Computed values

SiGeO4 in I-4m2 / GGA-PBE / energy relative to the composition-weighted average of SiO₂ and GeO₂ in their Fd-3m forms 5.088 meV/atom